compound	symmetry	case	method	remark	result	measured
2H-MoS2	P63/mmc	interstitial Au	DD-RSH-CAM	a lower state may be missing; spin-orbit coupling matters here, and is left out; less sure for a partly filled d or f shell; a charge may not be stable; this method missed its lab check	transition level above valence band (+1/0) 1.19 eV; transition level below conduction band (+1/0) 0.28 eV; transition level above valence band (0/-1) 1.24 eV; transition level below conduction band (0/-1) 0.23 eV	-
4H-SiC	P63mc	interstitial Ag, net spin 1 μB at charge 0 and 0 μB at charge -1, in a metastable form at charge -1	HISS	one charge is never the lowest (negative U); this method missed its lab check	transition level above valence band (0/-1) 2.96 eV; transition level below conduction band (0/-1) 0.72 eV	-
β-gallium oxide	No. 12	P-for-Ga substitution, on the 4i site with 4 O neighbours at a mean 1.85 Å	r2SCAN with HSE06 band edges + a hydrogenic model with r2SCAN's band mass	the host's gap may be too narrow	transition level above valence band (+2/+1) 4.08 eV; transition level below conduction band (+2/+1) 0.12 eV; transition level above valence band (+1/0) 4.17 eV; transition level below conduction band (+1/0) 0.03 eV	-
β-silicon nitride	No. 176	N on the Si site, net spin 1 μB at charge 0 and 0 μB at charge -1, in a metastable form at charge 0	HISS	this method missed its lab check	transition level above valence band (0/-1) 2.24 eV; transition level below conduction band (0/-1) 4.38 eV	-
ordered In<sub>0.75</sub>Al<sub>0.25</sub>As	No. 215	Ru-for-Al substitution, an ordered alloy	r2SCAN+rVV10 with HSE06 band edges	spin-orbit coupling matters here, and is left out; less sure for a partly filled d or f shell	transition level above valence band (+1/0) 0.81 eV; transition level below conduction band (+1/0) 0.22 eV	-
monoclinic hafnium oxide	No. 14	complex of a F-for-O substitution and interstitial F, in its lowest form at each charge	DD-r2SCAN	not checked against measurements	transition level above valence band (0/-1) 6.19 eV; pressure coefficient of the transition level's height above the valence band (0/-1) 25 meV/GPa; pressure coefficient of the transition level's depth below the conduction band (0/-1) -18 meV/GPa	-
cubic aluminum antimonide	-	B-for-Sb substitution	DD-RSH-CAM + a hydrogenic model with r2SCAN's band mass	spin-orbit coupling matters here, and is left out	transition level above valence band (0/-1) 0.06 eV; transition level below conduction band (0/-1) 1.74 eV; transition level above valence band (-1/-2) 0.22 eV; transition level below conduction band (-1/-2) 1.57 eV	-
Zn substitutional at the W site of freestanding single-layer 2H-WS<sub>2</sub>	-	-	DFT-HSE06	such values missed their lab check	transition level above valence band (+1/0) 0.26 eV; transition level below conduction band (+1/0) 2.11 eV; transition level relative to the vacuum level (+1/0) -5.86 eV; transition level above valence band (0/-1) 1.23 eV; transition level below conduction band (0/-1) 1.13 eV; transition level relative to the vacuum level (0/-1) -4.88 eV	-
Ta substitutional at the W site of freestanding single-layer 2H-WSe<sub>2</sub>	-	-	dielectric-dependent range-separated hybrid r2SCAN	depends on the cell's size; a charge is only barely stable; such values missed their lab check	transition level above valence band (+1/0) 0.08 eV; transition level below conduction band (+1/0) 2.50 eV; transition level relative to the vacuum level (+1/0) -5.69 eV	-
InAl7N8	Cm	B on Al's site, an ordered alloy, on the 4b site with 4 N neighbours at a mean 1.89 Å	DFT-HSE06	the host's gap may be too narrow	transition level above valence band (+1/0) 0.83 eV; transition level below conduction band (+1/0) 3.72 eV	-
C_O defect in a free-standing SnO monolayer	-	-	rev-vdW-DF2	such values missed their lab check	transition level above valence band (+2/+1) 0.29 eV; transition level below conduction band (+2/+1) 2.76 eV; transition level relative to the vacuum level (+2/+1) -5.30 eV; transition level above valence band (+1/0) 0.92 eV; transition level below conduction band (+1/0) 2.13 eV; transition level relative to the vacuum level (+1/0) -4.66 eV	-
InGaZnO<sub>4</sub> (IGZO)	No. 10	O vacancy, with its cations ordered, on the O site with 3 In + 1 Zn neighbours at a mean 2.12 Å, net spin 0 μB at charge +2 and 1 μB at charge +1, in a metastable form at charge +2	DD-r2SCAN	one charge is never the lowest (negative U)	transition level above valence band (+2/+1) 3.19 eV; transition level below conduction band (+2/+1) 0.89 eV	-
O interstitial in amorphous In-Ga-Zn-O (In:Ga:Zn = 4:1:1)	-	mean over sites	DFT-HSE06	a learned potential made the glass; not checked against measurements, and a related check on crystals missed	transition level above valence band (0/-2) 1.53 eV	-
Cu on N's site in free-standing monolayer h-BN	-	-	r2SCAN+rVV10	such values missed their lab check	transition level above valence band (+2/+1) -1.22 eV; transition level relative to the vacuum level (+2/+1) -7.26 eV; transition level above valence band (+1/0) 1.17 eV; transition level relative to the vacuum level (+1/0) -4.88 eV; transition level above valence band (0/-1) 4.43 eV; transition level relative to the vacuum level (0/-1) -1.61 eV	-
in-plane Te divacancy in free-standing monolayer GaTe	-	-	r2SCAN+rVV10+SOC	such values missed their lab check	transition level above valence band (+1/0) -0.01 eV; transition level below conduction band (+1/0) 1.72 eV; transition level relative to the vacuum level (+1/0) -5.41 eV; transition level above valence band (0/-1) 0.92 eV; transition level below conduction band (0/-1) 0.80 eV; transition level relative to the vacuum level (0/-1) -4.49 eV	-
B<sub>4</sub>C (boron carbide)	No. 8	P-for-C substitution, on the 2a site with 6 B neighbours at a mean 1.74 Å	DFT-HSE06	the host's gap may be too narrow; this method missed its lab check	transition level above valence band (+1/-1) 2.99 eV; transition level below conduction band (+1/-1) 0.81 eV	-
Pt substitutional at the Mo site of freestanding single-layer 2H-MoSe<sub>2</sub>	-	-	r2SCAN+rVV10+SOC	such values missed their lab check	transition level above valence band (+2/+1) -0.69 eV; transition level below conduction band (+2/+1) 2.15 eV; transition level relative to the vacuum level (+2/+1) -6.17 eV; transition level above valence band (-1/-2) 1.89 eV; transition level below conduction band (-1/-2) -0.43 eV; transition level relative to the vacuum level (-1/-2) -3.59 eV	-
an adatom of W on free-standing monolayer 2H-WTe2	-	-	rev-vdW-DF2	the same atoms are lower as another defect; such values missed their lab check	transition level above valence band (+1/0) 0.27 eV; transition level below conduction band (+1/0) 0.83 eV; transition level relative to the vacuum level (+1/0) -4.63 eV	-
substitutional defect B_S in an unsupported 1T-HfS<sub>2</sub> sheet one monolayer thick	-	-	r2SCAN+rVV10+SOC	depends on the cell's size; one charge is never the lowest in HSE06 (negative U); such values missed their lab check	transition level above valence band (0/-1) 1.67 eV; transition level below conduction band (0/-1) -0.11 eV; transition level relative to the vacuum level (0/-1) -4.97 eV	-
cubic Y2O3	Ia-3	Na on Y's site, on the 8a site with 6 O neighbours at a mean 2.28 Å	r2SCAN with HSE06 band edges + a polaron self-interaction correction	the host's gap may be too narrow; the carriers probably lie mostly on the host's atoms	transition level above valence band (-1/-2) 1.52 eV; transition level below conduction band (-1/-2) 4.14 eV	-
bixbyite indium oxide	No. 206	Cu-for-In substitution, in its lowest form at each charge	DFT-r2SCAN	its two charges lie on unlike sites or axes; not checked against measurements	transition level above valence band (0/-1) 1.57 eV; pressure coefficient of the transition level's height above the valence band (0/-1) 32 meV/GPa; pressure coefficient of the transition level's depth below the conduction band (0/-1) 2 meV/GPa	-
alpha-quartz SiO2	P3221	Hf on Si's site next to interstitial H, net spin 1 μB at charge 0 and 0 μB at charge -1, in a metastable form at charge -1	DD-r2SCAN	one charge is never the lowest (negative U)	transition level above valence band (0/-1) 6.16 eV; transition level below conduction band (0/-1) 4.43 eV	-
GaAl7N8	Cm	Ru on Al's site, an ordered alloy, on the 4b site with 4 N neighbours at a mean 1.89 Å	r2SCAN with HSE06 band edges	less sure for a partly filled d or f shell; the host's gap may be too narrow	transition level above valence band (+2/+1) 1.04 eV; transition level below conduction band (+2/+1) 4.19 eV; transition level above valence band (+1/0) 2.88 eV; transition level below conduction band (+1/0) 2.35 eV; transition level above valence band (0/-1) 3.59 eV; transition level below conduction band (0/-1) 1.64 eV	-
rhombohedral yttrium oxyfluoride	-	interstitial P	r2SCAN with HSE06 band edges	a lower state may be missing; an unsure finite-size correction; the host's gap may be too narrow	transition level above valence band (+3/+1) 3.48 eV; transition level below conduction band (+3/+1) 3.16 eV	-
ordered Hf<sub>0.5</sub>Zr<sub>0.5</sub>O<sub>2</sub>	No. 7	Co-for-Hf substitution, net spin 2 μB at charge +1 and 3 μB at charge 0, in a metastable form at charge 0	HISS	the same atoms are lower as another defect; a lower electronic state was found; this method missed its lab check	transition level above valence band (+1/0) 1.29 eV; transition level below conduction band (+1/0) 5.21 eV	-
cristobalite-like germanium diselenide	No. 122	C-for-Ge substitution	DFT-HSE06	the carriers may be the host's own; the host's gap may be too narrow	transition level above valence band (0/-2) 2.16 eV; transition level below conduction band (0/-2) 0.32 eV	-
ferroelectric orthorhombic zirconia	-	Pd-for-Zr substitution	DD-RSH-CAM	less sure for a partly filled d or f shell	transition level above valence band (-2/-3) 4.50 eV; transition level below conduction band (-2/-3) 1.97 eV; transition level above valence band (-3/-4) 5.09 eV; transition level below conduction band (-3/-4) 1.38 eV	-
alpha-germanium selenide	No. 62	C-for-Se substitution	r2SCAN+rVV10 with HSE06 band edges	-	transition level above valence band (0/-2) 0.24 eV; transition level below conduction band (0/-2) 1.12 eV	-
CuAu-ordered GaAlAs2	P-4m2	interstitial F, an ordered alloy	DD-RSH-CAM	a lower state may be missing; this method missed its lab check	transition level above valence band (+1/-1) 0.27 eV; transition level below conduction band (+1/-1) 1.77 eV	-
zincblende zinc telluride	-	Na-for-Zn substitution	DFT-HSE06	spin-orbit coupling matters here, and is left out; may be too deep; not checked against measurements	transition level above valence band (0/-1) 0.25 eV; transition level below conduction band (0/-1) 2.08 eV	ZnTe (F-43m): defect level above the valence band 62.8 meV (for Na, acceptor)
diamond (carbon)	-	substitutional Ni impurity, in its lowest form at each charge	DD-r2SCAN	the spin is unsure	transition level above valence band (+1/0) 1.49 eV; pressure coefficient of the transition level's height above the valence band (+1/0) 3 meV/GPa; pressure coefficient of the transition level's depth below the conduction band (+1/0) 2 meV/GPa	-
Sb_Ge in free-standing puckered monolayer GeS	-	-	r2SCAN+rVV10	such values missed their lab check	transition level above valence band (+1/0) 1.04 eV; transition level below conduction band (+1/0) 0.95 eV; transition level relative to the vacuum level (+1/0) -4.30 eV; transition level above valence band (0/-1) 1.51 eV; transition level below conduction band (0/-1) 0.47 eV; transition level relative to the vacuum level (0/-1) -3.83 eV	-